DFT results

wurtzite AlN with Ga on 50% of the cation sites, stress-free, one quasi-random Al24Ga24N48 cell, uniform polarization reversal through the layered hexagonal structure by r2SCAN+rVV10 → Ps along c (ΔP/2) 135.5 μC/cm², mean anion displacement relative to the cations 1.235 Å, average effective charge carried by an anion during switching -2.97 e